crystal & symmetry & system & theory & remark & result \\
\hline
clean (001) surface of monoclinic HfO2 & - & ordered monolayer of the phosphonic acid C11H25O4P (R-PO(OH)2 → RPO3H* + H*, R = 11-hydroxyundecyl, H* on a surface anion), 2.53 molecules per nm², 2 per cell & rev-vdW-DF2 & protons moved, so the layer isn't quite the equation's product; includes a rearrangement of the surface & number of gauche bonds in the tails 0 per cell; mean number of bonds to the surface 4 per molecule; mean bond length from the molecule's O to the surface's Hf 2.25 Å \\
the gas-phase reaction MoOF4 + SiH3OH → MoO(OSiH3)F3 + HF & - & second reactant: a molecular model of a lone silanol, in its smallest model; surface modeled: silica & transition-state theory with Eckart tunneling on ωB97M-V//ωB97X-D3(BJ) & not checked against measurements & log10 of the rate constant in cm³ molecule⁻¹ s⁻¹ (100 °C, high-pressure limit) -16.4; log10 of the rate constant in cm³ molecule⁻¹ s⁻¹ (200 °C, high-pressure limit) -16.0; log10 of the rate constant in cm³ molecule⁻¹ s⁻¹ (300 °C, high-pressure limit) -15.7; log10 of the rate constant in cm³ molecule⁻¹ s⁻¹ (400 °C, high-pressure limit) -15.4 \\
gaseous Cu(acac)(N2) & - & name: (acetylacetonato)(dinitrogen)copper & ωB97M-V//ωB97X-D3(BJ) & the ion is at best metastable & N 2p share of the extra electron's orbital in the relaxed anion 83 %; Cu 4s share of the extra electron's orbital in the relaxed anion 5 %; share of the extra electron's orbital in the relaxed anion that lies outside the free atoms' occupied shells 10 %; root-mean-square radius of the extra electron's orbital in the relaxed anion 1.7 Å \\
GaN(0001), with three Cl for every four top Ga atoms & - & surface Ga atom (bonded to 3 N and Cl; 2.1 Å below the surface's top heavy atom; one of 12 alike) & PBEsol ΔSCF on r2SCAN+rVV10 geometries & its lab check passed, but had no case like this; the slab has an unscreened polarization field; the slab's own field lowers the top's lines by roughly 0.2 eV against the substrate's & core-level Ga 2p3/2 binding-energy shift (relative to the substrate's own line) 0.37 eV \\
CHNH* → HCN* + H* on Co/Si-terminated CoSi(100) & - & - & harmonic transition-state theory on rev-vdW-DF2 & this method missed its lab check on barriers & log10 of the forward rate constant in s⁻¹ (200 °C) -2.3; log10 of the forward rate constant in s⁻¹ (300 °C) 0.4; log10 of the forward rate constant in s⁻¹ (400 °C) 2.2; log10 of the backward rate constant in s⁻¹ (300 °C, per site at unit coverages) 3.5 \\
the aqueous equilibrium [Au(H2O)4]³⁺ + C3H3N2⁻ ⇌ [Au(C3H4N2)(OH)(H2O)2]²⁺ + H2O & - & ligand, in any protonation state: imidazole & r2SCAN-D4/SMD//B3LYP-D4 with no outer waters & the same calculation in ωB97M-V/SMD missed its lab check; the method's mean absolute error on like measurements is 8.8 log units & log10 of the binding constant at 25 °C 56.0 \\
the gas-phase dissociative electron attachment e⁻ + AlCl2(OMe) → AlCl(OMe)⁻ + Cl & - & - & CCSD(T)//ωB97X-D3(BJ) & not checked against measurements & thermochemical threshold energy at 0 K 3.07 eV \\
Ru (ruthenium) & No. 194 & Hf solute atom at an Ru lattice site near the I1 SF on (0001) & DFT-r2SCAN & this method missed its lab check & change in the fault energy per 1% of sites (estimated for a dilute random solution) -16.4 mJ/m² \\
Ir(111) with 3.9 O per nm² on its terrace & - & etch step *IrO + *O → IrO2(g) (the Ir is an adatom, and takes O from the terrace), 1.02 nm² cell & r2SCAN+rVV10 & not checked against measurements; a structure isn't fully relaxed & reaction energy (to the adsorbed product in its lowest form found) -0.17 eV \\
bare TiSi2(001) in the C54 phase & - & reaction HfCl4 → HfCl3* + Cl*, 1.57 nm² cell & rev-vdW-DF2//r2SCAN+rVV10 & not checked against measurements; other bonds change too; the product is barely a minimum; the slab has a lower form & reaction energy (from the separated reactants to the adsorbed products) -3.22 eV \\
elementary step RuH* + H* → Ru* + H2* on RuAl(100) with Al termination & - & - & rev-vdW-DF2 & this method puts whole depositions too far uphill & reaction energy (each species adsorbed separately) 0.58 eV \\
gas-phase ligand exchange between ZrF4 and BH3 to form ZrHF3 and BH2F & - & - & collision-limit rate theory on r2SCAN-D4//ωB97X-D3(BJ) & not checked against measurements; no saddle was found, and the real rate may be far lower & log10 of an upper bound on the rate constant in cm³ molecule⁻¹ s⁻¹ (100 °C, high-pressure limit) -18.7; log10 of an upper bound on the rate constant in cm³ molecule⁻¹ s⁻¹ (200 °C, high-pressure limit) -16.4; log10 of an upper bound on the rate constant in cm³ molecule⁻¹ s⁻¹ (300 °C, high-pressure limit) -14.9; log10 of an upper bound on the rate constant in cm³ molecule⁻¹ s⁻¹ (400 °C, high-pressure limit) -13.9 \\
amorphous InGaZnO4 of low density (4.75 g/cm³) & - & In atom (bonded to 5 O; 3.92 Å from the defect) at an O vacancy holding one H (charge -1; as H on metal; the missing O was bonded to 1 In, 1 Ga and 1 Zn; nearest metals In at 2.0 Å, Zn at 2.0 Å, Ga at 2.0 Å, Ga at 3.0 Å and Zn at 3.7 Å) & HSE06 on r2SCAN geometries & such values missed their lab check, which had only other elements; a learned potential made the glass; it may ionize in a larger cell; metals trap two of the electrons, and in HSE06 such forms are almost never as stable as charge +1 & quadrupole coupling C_Q of ¹¹⁵In 322 MHz \\
Mo(CO)4* → Mo(CO)3* + CO* on Si-terminated tetragonal MoSi2(112) & - & - & r2SCAN+rVV10//rev-vdW-DF2 & the same calculation in rev-vdW-DF2 missed its lab check & activation barrier from the adsorbed reactant 1.06 eV \\
gaseous Nb(NtBu)Br3⁺ & - & doublet, cation of: tribromo(tert-butylimido)niobium & ωB97X-D3(BJ) & - & Hirshfeld charge on the Nb atom 0.73 e; Hirshfeld charge on the tert-butylimido ligand 0.26 e; least positive Hirshfeld charge on one Br atom -0.02 e; most positive Hirshfeld charge on one Br atom 0.04 e; Hirshfeld spin population on the Nb atom 0.06; Hirshfeld spin population on the tert-butylimido ligand 0.79 \\
gaseous TiF2(NH3) & - & name: amminedifluorotitanium & ωB97M-V//ωB97X-D3(BJ) & - & ground-state spin multiplicity 3 \\
Sn_Ga-H complex near the a-Al2O3/a-InGa3Zn2O8 interface & - & 2.2 Å into the amorphous InGa3Zn2O8 from interface 1 & DFT-r2SCAN & one site in one model; this method missed its lab check & O-H bond length (charge state +2) 0.990 Å; harmonic O-H stretch wavenumber (charge state +2) 3266 cm-1; anharmonic O-H stretch wavenumber (charge state +2) 2973 cm-1; harmonic O-D stretch wavenumber (charge state +2) 2378 cm-1; anharmonic O-D stretch wavenumber (charge state +2) 2224 cm-1 \\
the gas-phase reaction Ge(NH2)2(NMe2)2 → Ge(NH2)(NMe2)2 + NH2 & - & - & PBE0-D3(BJ) & - & Ge-N distance to the leaving ligand in the reactant 1.831 Å; total Wiberg-Mayer bond order to the leaving ligand 0.86; relaxed force constant of the bond that breaks 316 N/m; Bader charge on the leaving ligand in the reactant -0.54 e; electronic dissociation energy to unrelaxed fragments 383 kJ/mol \\
non-crystalline In–Ga–Zn oxide with [In]:[Ga]:[Zn] = 1:1:2 & - & O atom (bonded to 3 In and 1 Zn; 3.89 Å from the defect) at interstitial H (charge -1; as a hydroxyl; nearest metals Zn at 2.3 Å, Zn at 2.4 Å, In at 2.5 Å, Zn at 2.8 Å and Zn at 3.1 Å) & DFT-r2SCAN & not checked against measurements; a learned potential made the glass; metals trap two of the electrons, and in HSE06 such forms are almost never as stable as charge +1; without the cell's charged background, about 0.2 eV higher per unit of positive charge; with the core hole its sign may differ & initial-state O 1s binding-energy shift (relative to its element's mean in the defect-free film) 0.59 eV; initial-state O 1s binding-energy shift (relative to the same atom without the defect) 0.00 eV \\
bare Mo(110) & - & Zr atom (bonded to 3 N and 5 C) of intact adsorbed ZrCp(NMe2)3, coverage 0.89 per nm² & r2SCAN on r2SCAN+rVV10 geometries & - & Bader charge of Zr (ground state) 2.02 e; Bader charge of Zr (with the core hole, counting its charge) 1.62 e; adsorbate's gain of Bader electrons with the core hole (which overstates the charge transfer) 1.15 \\
aqueous reaction in which a water molecule, assisted by HF, cleaves the Si-Cl bond of Si(OH)3-Cl & - & 3 further explicit waters, etchant at 1 mol/L, direct path with no adduct & B3LYP-D4/C-PCM & this method missed its lab check & Gibbs energy rise at 25 °C (between the two points that set ωB97M-V's barrier) 56.0 kJ/mol \\
aqueous equilibrium [HfF4(H2O)2] + F⁻ ⇌ [HfF5(H2O)2]⁻ & - & - & DLPNO-CCSD(T)/CBS//B3LYP-D4 plus ωB97M-V/SMD solvation with no outer waters & the same calculation in ωB97M-V/SMD missed its lab check; the method's mean absolute error on like measurements is 9.5 log units & log10 of the binding constant at 25 °C 15.8 \\
attack of an F⁻ ion on GeH(GeH3)2–H (a cluster mimicking germanium) with Ge–H bond cleavage under aqueous conditions & - & no further explicit waters, etchant at 1 mol/L, direct path with no adduct & ωB97M-V/C-PCM//B3LYP-D4 & this method missed its lab check; the change with temperature is unreliable; rough, as its top isn't a saddle; with so few waters the separated reactants lie too high, so the etchant seems too reactive; ωB97M-V's barriers for Ge and SiGe are far above those from measured etch rates & log10 of the Eyring rate per bond in s⁻¹ (80 °C, 1 mol/L of etchant) -4.6 \\
fcc rhodium metal & - & r2SCAN structure & r2SCAN with spin–orbit coupling & - & mean Fermi velocity 6.73 ×10⁵ m/s \\